Simulation summary

amorphous Ta$_2$O$_5$ surface bearing 4.7 OH groups per nm², reaction C5H13O2Si* + H* → C3H8 + C2H6O2Si* at a full inhibitor layer of trimethoxy(propyl)silane (bound by Si(nPr)(OMe)3 + H* → SiC5H13O2* + CH4O; 1.6 per nm²), 1.27 nm² periodic slab model; HSE06-D3(BJ)//r2SCAN+rVV10 (remark: r2SCAN+rVV10 missed its lab check on layers' densities and losses; one patch of a glass that a learned potential made; the slab has a lower form); ΔE‡: 1.94 eV; reaction energy including product desorption: 0.62 eV
the gas-phase addition MoOCl4 + SiH4 → MoH(SiH3O)Cl4; r2SCAN-D4//ωB97X-D3(BJ) (remark: not checked against measurements; a species has a lower, rearranged form); molar reaction enthalpy Δ$_r$H at T = 298 K: 11.5 kJ/mol
Cl solute atom in the Σ7 (321)/[$\bar{1}$11] symmetric tilt GB in face-centred cubic Ir, solute on the Ir site 1.0 Å away from the interface plane, boundary area of 0.83 nm² per solute atom; r²SCAN (remark: this method missed its lab check); solute segregation energy, referenced to a substitutional site in bulk Ir (negative values favour segregation): -1.88 eV
isolated system of one neutral iron atom and one neutral bromine atom, ΔE = E$_{pair}$ − ΣE_atom, lowest electronic state identified; scalar-relativistic PBE0 (remark: not checked against measurements); interaction energy ΔE$_{int}$ at 0.6 Å: 826.3 eV; interaction energy ΔE$_{int}$ at 0.7 Å: 485.9 eV; interaction energy ΔE$_{int}$ at 0.8 Å: 290.5 eV; interaction energy ΔE$_{int}$ at 0.9 Å: 174.5 eV; interaction energy ΔE$_{int}$ at 1 Å: 106.5 eV; interaction energy ΔE$_{int}$ at 1.1 Å: 66.68 eV
attack of NH$_3$(aq) that breaks the Si–N bond of Si(NH$_2$)$_2$F-NHSiH$_3$ (a cluster representing silicon nitride), extra explicit waters: 3, etchant: 1 M, mechanism: associative; LC-ωPBE-D3(BJ)/SMD//B3LYP-D4 (remark: this method missed its lab check; the vibrations don't confirm a saddle); first transition-state free energy with respect to infinitely separated reactants (silicon–oxygen bond formation and hydrogen transfer, 25 °C): 48.9 kJ/mol
1H-WS$_2$ monolayer, free-standing, with two side-by-side S vacancies in the upper S plane and one Zn atom, adsorption from the upper side, 79 sheet atoms per supercell; HSE06+rVV10 on r2SCAN+rVV10 geometries; ε$_{HOMO}$ relative to E$_{vac}$ on the atom's side: -5.50 eV; lowest unoccupied molecular orbital (LUMO) energy with respect to the vacuum on the atom's side of the sheet: -4.47 eV
Ge, $\mathrm{Cu_{Ge}}$ defect, ground-state configuration in each charge state; HSE (remark: the spin is unsure); minimum eigenvalue of the elastic dipole tensor P(q = -1), electron chemical potential at the VBM (positive for a defect that expands the host): -9.0 eV; median eigenvalue of P$_{ij}$ for q = -1 and E$_F$ = E$_v$ (positive = lattice expansion): 2.0 eV; highest principal component of the elastic dipole tensor, P$_{max}$ (charge state -1, Fermi level at the valence band maximum, positive for expansion of the host): 2.0 eV
InGaZnO$_4$ in a low-density amorphous state at 5.24 g/cm³, O atom (bonded to 1 In, 1 Ga and 1 Zn; 3.54 Å from the defect) at an O vacancy holding one H (charge -1; as H on metal; the missing O was bonded to 2 In and 2 Zn; nearest metals Zn at 2.1 Å, In at 2.2 Å, In at 2.3 Å, Zn at 2.3 Å and Ga at 3.4 Å); r²SCAN (remark: such values missed their lab check; a learned potential made the glass; it may ionize in a larger cell; metals trap two of the electrons, and in HSE06 such forms are almost never as stable as charge +1); ¹⁷O quadrupolar coupling constant C_Q: 5.58 MHz; quadrupolar asymmetry: 0.35
wurtzite AlN co-doped with Ca (16.7% of cation sites) and Hf (16.7% of cation sites), (0001) film, ε$_{xx}$ = ε$_{yy}$ = -3%, single SQS cell (Al$_{32}$Ca$_8$Hf$_8$N$_{48}$), single ferroelectric domain; GGA-PBEsol (remark: the same calculation in r2SCAN+rVV10 missed its lab check); substrate-clamped piezoelectric constant d$_{33}$,f in the out-of-plane direction: 4.04 pm/V
cubic SiC (3C, F-43m) with 6.25% of the carbon atoms replaced by antimony (3.0×10²¹ cm⁻³), without spin-orbit coupling, periodic arrangement of neutral dopant atoms, undoped bulk r2SCAN cell dimensions; TASK on r2SCAN geometries (remark: the same calculation in HSE06 missed its lab check); theoretical E$_g$(doped) − E$_g$(undoped), taken between host-like band edges: -0.982 eV
Si, substitutional vanadium atom, defect charge -1, spin magnetic moment 2 μ$_B$; HSE (remark: from a small supercell, whose images affect the defect strongly); d_V–Si (4 nearest Si): 2.44 Å; V–Si bond-stretching stiffness for each of the 4 Si atoms closest to V: 8.3 eV/Å²
cleavage of the AsClBr–Cl bond in gas-phase AsCl$_2$Br; B2GP-PLYP-D3(BJ)//ωB97X-D3(BJ) (remark: not checked against measurements); bond dissociation energy D_0: 3.08 eV
one Zn atom filling a single Si vacancy 0.4 Å beneath the Sc-terminated (010) facet of ScSi, axes c < a < b; r2SCAN+rVV10 on rescaled rev-vdW-DF2 geometries (remark: the same calculation in rev-vdW-DF2 missed its lab check on pure metals; reference state: run without spin, though it may be magnetic); energy change on moving the impurity to this site from an equivalent site 5.4 Å below the surface: -0.30 eV
α-cristobalite SiO$_2$(101) with 4.9 F atoms per nm², ligand transfer F* + BBr3 → Br* + BFBr2, which hands Br to a top Si atom (originally bonded to 3 O and 1 F), in-plane supercell area: 1.63 nm2; HSE06-D3(BJ)//r2SCAN+rVV10 (remark: not checked against measurements); binding energy of the reactant on the surface before reaction (negative if bound): -0.44 eV; overall reaction energy, separated reactants to separated products: -0.16 eV; reaction energy before product desorption, relative to the separated reactants: -0.54 eV; E$_{des}$ of the gaseous product: 0.38 eV
monoclinic HfO2 in P21/c, Ni on Hf's site, charge -2, spin 1, about C1 symmetry, nucleus: O with 2 Hf at 2.00 to 2.06 Å and 1 Ni at 2.09 Å, 2.09 Å from the atom with the most spin; r2SCAN on HSE06 geometries (remark: in a test radical the isotropic part was over 25% off the all-electron value); ¹⁷O isotropic hyperfine coupling constant: -22.4 MHz; anisotropic ¹⁷O hyperfine coupling constant b (A∥ = a + 2b): -4.27 MHz
N$_2$* dissociation to 2 N* on NH/Ru(0001) at a coverage of 5.9 NH/nm², periodic surface cell of 1.02 square nanometres; optB88-vdW//rev-vdW-DF2 (remark: not checked against measurements); ΔE$_{rxn}$ (species adsorbed separately): -0.56 eV